First-principles data

## BaGeS3 (space group P2_1/c)
DFT-r2SCAN results
crystal density: 3.67 g cm⁻³
signed distance to the hull of all other phases (positive above): 34 meV per atom
E_coh: 4.26 eV per atom
experimental value: BaGeS3 (orthorhombic): density 3.8 g/cm³

## Nb3SiC (space group Cmcm), compare: mixture
LDA against the same mixture relaxed again results
ΔE_LDA vs. competing-phase mixture: -13 meV per atom

## HfScGe4 (space group Amm2)
DFT-r2SCAN results
shear modulus μ: 72 GPa
elastic modulus (E): 175 GPa

## alpha-Zn2BaAs2
r²SCAN+rVV10 results
theoretical Kane energy EP of the lowest direct interband transition: 0.00 eV

## Mn(IO3)2 (space group P21)
Slack's formula on r²SCAN+U's elastic constants results
κL (Slack, 300 K): 1.3 W/(m·K)

## P2H (space group C2/m)
r²SCAN+rVV10 results
shear modulus μ: 15 GPa
elastic modulus (E): 37 GPa

## orthorhombic NiYO3 perovskite
DFT-r2SCAN results
enthalpy of formation: -2.52 eV per atom

## Hf2Mn3Ir (space group R-3m)
DFT-r2SCAN results
crystal density: 12.40 g cm⁻³
signed distance to the hull of all other phases (positive above): -43 meV per atom
E_coh: 5.41 eV per atom
density of states at the Fermi energy: 0.72 per eV per atom

## GaSiO3 (space group P-31m)
Boltzmann equation in r²SCAN results
fraction of the phonon thermal conductivity carried by interband tunneling at 300 K (r2SCAN BTE): 1.02 %
lattice thermal conductivity anisotropy ratio κ_max/κ_min at 300 K (BTE, r2SCAN): 1.66
r2SCAN phonon thermal conductivity κph in the direction of poorest heat conduction at 300 K: 30.0 W/(m·K)
mean relative spectral width of the phonon modes at 300 K from Boltzmann transport theory at the r²SCAN level: 0.72 %
mean κ_lat at T = 300 K obtained by solving the phonon Boltzmann equation with r2SCAN force constants: 43.14 W/(m·K)

## Sn2Ti6P (space group P-62m)
the Boltzmann equation for a metal (r²SCAN, scaled by Ziman's formula, with PBEsol's spin-orbit correction) results
phonon-limited resistivity at 77 K from the Ziman formula (r2SCAN, including any spin-orbit correction): 7.33 μΩ cm

## half-Heusler IrZrAs, temperature: 300
DFT-HSE06 results
lattice contribution to the thermal conductivity at 300 K, maximum over all directions (Boltzmann transport, HSE06): 15.74 W/(m·K)
HSE06-BTE average κ_lat at 300 K with no isotope scattering: 16.15 W/(m·K)
four-phonon scattering fraction for heat-carrying phonons at 300 K (BTE, HSE06): 3.6 %
HSE06 BTE mean free path Λ50 at 50% thermal conductivity accumulation at 300 K: 58.4 nm
a-axis lattice thermal conductivity at 300 K (BTE, HSE06): 15.74 W/(m·K)
BTE-calculated LTC along the b axis at 300 K using HSE06: 15.74 W/(m·K)

## Tl3F5 (space group Pnma)
r²SCAN0 results
theoretical smallest direct band-gap energy Eg,dir: 4.39 eV
crystal density: 8.41 g cm⁻³
signed distance to the hull of all other phases (positive above): -13 meV per atom

## Ta2Nb5W5 (space group C2/m)
r²SCAN, for the best-conducting or the mean polarisation results
remark: above a zero of ε1 at 2.34 eV that is too damped to count
energy ħω_pl of the lowest plasma resonance (highest-conductivity or mean polarisation): 14.53 eV

## AgOF (space group P-1)
DFT-r2SCAN results
net magnetization: 0.00 Bohr magnetons per atom

## Heusler AlVNi2, (111) facet, spin-unpolarized
DFT-r2SCAN results
surface energy σ: 2.31 J/m²

## MoMgYNaO6 (space group P2_1)
DFT-r2SCAN results
volume: 11.4 A^3/atom

## Ga4GeSb2Te (space group I-42m), temperature: 300, mass of: Ga, mass: 27.0
Boltzmann equation in r²SCAN+rVV10, with Ga's mass set to 27 results
coherence fraction κC/(κP + κC) at 300 K from r2SCAN BTE calculations with one element's mass modified: 0.56 %
four-phonon scattering fraction for heat-carrying modes at 300 K from the Boltzmann transport equation with r2SCAN and an altered atomic mass for one element: 11.8 %
mean free path Λ50 at which the normalized cumulative κ_lat reaches 0.5 (r²SCAN BTE, one element's mass modified, T = 300 K): 283.5 nm
lattice thermal conductivity along the a axis at 300 K from the Boltzmann transport equation in r2SCAN with the atomic mass of one element changed: 23.27 W/(m·K)
κl,b (300 K, BTE, r2SCAN, mass substitution on one element): 23.27 W/(m·K)
κph ∥ c (300 K, phonon BTE, DFT-r2SCAN, modified mass for one element): 20.33 W/(m·K)

## In2MgPm (space group P4/mmm)
r²SCAN+rVV10 results
shear modulus μ: 45 GPa
elastic modulus (E): 108 GPa

## TiSnO4 (space group I41md)
DFT-HSE06 results
theoretical band-gap energy: 3.45 eV

## CrLaOS2 (space group Pnma)
DFT-r2SCAN results
maximum on-site magnetic moment: 2.42 Bohr magnetons
net magnetization: 0.40 T
energy gain of the FM state over the most stable alternative spin configuration: 1 meV per magnetic atom

## AlSiTe (space group R-3m), temperature: 300
Boltzmann equation in PET-MAD, on a structure that the potential relaxed and DFT didn't results
mean lattice thermal conductivity κL at 300 K (BTE, machine learning potential): 25.49 W/(m·K)
lattice thermal conductivity (LTC) along the highest-LTC direction, MLFF-based BTE, 300 K: 36.83 W/(m·K)
LTC in the most thermally resistive direction at 300 K from the phonon Boltzmann equation with MLIP force constants: 2.82 W/(m·K)
MLIP-based Boltzmann-transport lattice thermal conductivity anisotropy (highest/lowest direction) at 300 K: 13.08
MLIP-BTE average κ_lat at 300 K with no isotope scattering: 28.84 W/(m·K)
average fractional linewidth Γ/ω at T = 300 K from the phonon BTE with an ML potential: 0.50 %

## InSc3S6 (space group C2/c)
DFT-HSE06 results
theoretical smallest direct band-gap energy Eg,dir: 2.36 eV

## Cr2SiO4 (space group Fddd)
DFT-HSE06 results
theoretical band-gap energy: 3.94 eV

## CdTi3C2 (space group P6_3/mmc)
DFT-r2SCAN results
crystal density: 5.81 g cm⁻³
signed distance to the hull of all other phases (positive above): -8 meV per atom
E_coh: 5.84 eV per atom
density of states at the Fermi energy: 0.34 per eV per atom

## NaYIrO4 (space group P21/c)
DFT-r2SCAN results
volume: 12.7 A^3/atom

## K3TbP2O8 (space group P2_1/m)
DFT-HSE06 results
lattice contribution to the thermal conductivity at 300 K, maximum over all directions (Boltzmann transport, HSE06): 1.31 W/(m·K)

## Ga2Zn4O7 (space group P6_3/mmc)
DFT-r2SCAN results
net magnetization: 0.00 Bohr magnetons per atom

## NiZr2As2 (space group P6_3/mmc)
G0W0@r²SCAN results
G0W0 quasiparticle lifetime of electrons 2 eV above the Fermi level: 8.9 fs
G0W0 electron inelastic scattering length at 2 eV: 3.0 nm
G0W0 electron inelastic scattering length at 5 eV: 0.78 nm
inelastic lifetime τ of 2 eV holes in the G0W0 approximation: 12.5 fs
G0W0 hole inelastic mean free path at 2 eV: 2.3 nm

## GeVO4 (space group Cmmm)
r²SCAN+U results
bulk modulus B: 262 GPa

## Fe2Si (space group P-3m1)
r²SCAN+rVV10 results
volume: 10.5 A^3/atom

## IrRh2Te6 (space group C2/m)
optB86b-vdW results
crystal density: 8.93 g cm⁻³
signed distance to the hull of all other phases (positive above): 0 meV per atom
density of states at the Fermi energy: 0.18 per eV per atom

## Co3Sc2Si5 (space group Ibam)
DFT-r2SCAN results
crystal density: 4.98 g cm⁻³
signed distance to the hull of all other phases (positive above): 14 meV per atom
density of states at the Fermi energy: 0.49 per eV per atom